Simulation summary

| compound | space group | method | result |
|---|---|---|---|
| BaCaGa4O8 | Imm2, orthorhombic | DFT-r2SCAN | mean Bader charge (Ba) 1.65 e; mean Bader charge (Ca) 1.64 e; mean Bader charge (Ga) 1.90 e; mean Bader charge (O) -1.36 e |
| La2SiC | P1, triclinic | DFT-r2SCAN | mean Bader charge (La) 1.42 e; mean Bader charge (Si) -1.80 e; mean Bader charge (C) -1.04 e |
| Sc4SnTe3 | I4/mmm, tetragonal | r2SCAN+rVV10 | mean Bader charge (Sc) 1.53 e; mean Bader charge (Sn) -1.79 e; mean Bader charge (Te) -1.44 e |
| PtBe | Pm-3m, cubic | DFT-r2SCAN | mean Bader charge (Pt) -1.64 e; mean Bader charge (Be) 1.64 e |